DFT results

crystal  symmetry  case  functional  remark  result
cubic HfN  Fm3̄m, #225  vacancy-mediated migration of Be, on N's site, paired with a vacancy of N  DFT (r2SCAN)  -  Bader atomic charge of beryllium in the transition-state configuration 0.24 e; magnetic moment of Be at the transition state 0 Bohr magnetons; V_rel (saddle point) 10.2 Å^3; d_min(Be-Hf) at the TS 2.09 Å
beryllium interstitial in hydrogenated silicon nitride glass (SiN:H), 20 at.% hydrogen  -  charge 0, mean over cells  DFT (r2SCAN)  the glass is a bond-switching model  Bader charge of Be at the migration saddle point 1.72 e; total spin magnetic moment at the top of the migration barrier 0.0 Bohr magnetons; nearest-neighbor distance of Be at the transition state of migration 1.56 Å; E_strain of the glass (transition state of migration) 5.80 eV
hexagonal TiB₂  P6/mmm, #191  diffusion of interstitial Be  DFT (r2SCAN)  -  Bader atomic charge of beryllium in the transition-state configuration 1.30 e; magnetic moment of Be at the transition state 0 Bohr magnetons; V_rel (saddle point) 9.3 Å^3; d_min(Be-B) at the TS 1.75 Å; d_min(Be-Ti) at the TS 1.95 Å
tetragonal Ta  P4₂/mnm, #136  diffusion of interstitial Be  DFT (r2SCAN)  -  Bader atomic charge of beryllium in the transition-state configuration 0.18 e; magnetic moment of Be at the transition state 0 Bohr magnetons; V_rel (saddle point) 11.2 Å^3; d_min(Be-Ta) at the TS 2.22 Å